Calculated properties

compound & case & method & min. d(Cl–Ru), adsorbate Cl to surface Ru [Å] & min. d(Al–O), adsorbate Al to surface O [Å] & largest Δd(Al-Cl) on adsorption [Å] \\
\hline
AlCl3 adsorbed on Ru(0001), with a quarter layer of O in hcp hollows (2×2) & coverage 0.99 per nm², intact & r2SCAN+rVV10 & 2.49 & 1.79 & 0.182 \\